| crystal | space group | functional | Voigt–Reuss–Hill shear modulus [GPa] | aggregate Young's modulus Y (VRH) [GPa] | Poisson's ratio from the Hill-averaged bulk and shear moduli | longitudinal sound velocity vl (polycrystalline) [km/s] | transverse sound velocity vt of the polycrystalline aggregate [km/s] | Debye temperature (elastic) [K] |
|---|---|---|---|---|---|---|---|---|
| monoclinic Na2MgTiTe4 | P2/m | DFT-PBEsol | 17.72 | 45.36 | 0.280 | 3.461 | 1.913 | 211.7 |